{"compound": "Nb2IrCo3", "space_group": "P63/mmc", "system": "neutral Nb vacancy, 36-atom cell", "method": "OFR2", "remark": "doubtful: the cells may be in different spin or electronic states, so their differences needn't come from the stated change", "DOS near E_F (about ±0.4 eV) [states/eV per atom]": 1.290, "total spin moment per cell [Bohr magnetons]": 9.248}
{"compound": "tetragonal AlIr2TaSr", "space_group": "I-4m2", "system": "silicon substitutional on aluminum (Si(Al)), substitution level 1/5", "method": "r2SCAN", "a-axis lattice constant [Å]": 4.218, "c [Å]": 11.25, "mean distance between the dopant and its 4 nearest neighbours [Å]": 2.496, "relative variation of the volume per atom [%]": -0.541}
{"compound": "tetragonal Pt5Rh", "space_group": "P4/mmm", "system": "(110) face, film thickness 7.8 Å", "method": "PBEsol", "calculated band-gap energy [eV]": 0.0}
{"compound": "monoclinic Al2Ga2NP3", "space_group": "Cm", "system": "(010) face, film thickness 5.5 Å", "method": "r2SCAN+SOC", "conduction band minimum below the vacuum level [eV]": 4.6}